First-principles data

PBEsol on HSE06 geometries predicts that the Hf(In)–Zn(In) complex in bixbyite diindium trioxide (Ia3̄) (charge +1, spin 1/2, on the In site with 6 O at a mean 2.19 Å and the In site with 6 O at a mean 2.19 Å, about C1 symmetry, nucleus: In with 6 O at 2.12 to 2.34 Å, 4.77 Å from the atom with the most spin) (remark: a lower, rearranged state exists) has a quadrupolar coupling constant CQ of ¹¹⁵In of -113 MHz and a site spin magnetisation (Voronoi-cell integration) of 0.000 electrons.